Q: What does DFT-r2SCAN give for AlCo₇Si₈ in P1 (dopants close together)?
A: The minimum distance between the two aluminum atoms is 2.817 Å.

Task: estimate the DFT-r2SCAN result for AlB₁₇Nb₉ in C2/m (pair in the far arrangement).
Answer: minimum distance between the two aluminum atoms 3.610 Å

Q: What does DFT-r2SCAN give for AlCu₂Mg₉Pd₄ in P1 (dopants close together)?
A: The minimum distance between the two aluminum atoms is 3.051 Å.